First-principles data

Calculations on an O atom (neighbours Ga at 1.82 Å (which has 4 O), In at 2.13 Å (5 O), In at 2.22 Å (5 O)) in amorphous InGaZnO4 of low density (4.75 g/cm³) (defect-free, quenched sample 2, 1 eV broadening, energy scale calibrated to ZnO's measured peak) with LAK with a full core hole on r2SCAN geometries (remark: such values missed their lab check; a learned potential made the glass) yield an onset of the O K-edge absorption (where the cross-section reaches 0.25 Mb) of 531.31 eV, a centroid of the O K-edge absorption (over 528 to 548 eV) of 538.20 eV, a peak energy of the O K-edge absorption (1st of 3 peaks) of 533.0 eV, a peak energy of the O K-edge absorption (2nd of 3 peaks) of 537.4 eV and a peak energy of the O K-edge absorption (3rd of 3 peaks) of 543.1 eV.